DFT results

hydrogenated amorphous silicon carbonitride (SiCN:H) with 39% H (modelled as Si36N22C28H54), reaction Si-H + HBr → Si-Br + H2 of one molecule with one Si-H bond, at one 1.49 Å bond picked as typical, with the attacked Si bonded to 2 H and 2 C, and the leaving H to 1 Si, at the transition state by r²SCAN+rVV10 (remark: the glass is a bond-switching model) → partial-Hessian imaginary frequency (remaining host atoms fixed) 472 1/cm, separation between the Si under attack and the departing H 1.95 Å, Si···Br separation of the attacked centre and the guest molecule's Br 3.18 Å, distance between the Br of the molecule and the transferred H 2.06 Å, r(H···H) between the transferring and leaving atoms 0.82 Å
low-density non-crystalline InGaZnO4 (mass density 4.75 g/cm³), O atom (bonded to 1 In, 1 Ga and 1 Zn; 3.45 Å from the defect) at interstitial H (charge -1; as a hydroxyl; nearest metals Ga at 2.4 Å, Ga at 2.5 Å, Zn at 2.5 Å, Zn at 3.2 Å and In at 3.4 Å) by r2SCAN meta-GGA (remark: such values missed their lab check; a learned potential made the glass; metals trap two of the electrons, and in HSE06 such forms are almost never as stable as charge +1; includes a lasting rearrangement of the glass) → ¹⁷O C_Q 4.36 MHz, electric field gradient asymmetry parameter 0.27
the reaction SiH2CH3* → SiHCH3* + H* on Si-terminated hexagonal MoSi2(10-11) by harmonic transition-state theory on optB88-vdW//rev-vdW-DF2 (remark: the same calculation in rev-vdW-DF2 missed its lab check on barriers) → lg(k_fwd/s⁻¹) at 200 °C 10.2, lg(k_fwd/s⁻¹) at 300 °C 10.6, lg(k_fwd/s⁻¹) at 400 °C 11.0, 300 °C reverse rate constant per site at unit coverages, log10(k/s⁻¹) 7.2
amorphous phase of In-Ga-Zn-O with 4:1:1 cation stoichiometry, hydroxyl's H at interstitial H (charge +1) by HSE06 on r²SCAN geometries (remark: such values missed their lab check, which had only other elements; a learned potential made the glass; some sites aren't minima in HSE06; some sites include a lasting rearrangement of the glass) → size of the quadrupole coupling C_Q of ²H (mean over the 5 sites where its O is bonded to 3 In) 0.240 MHz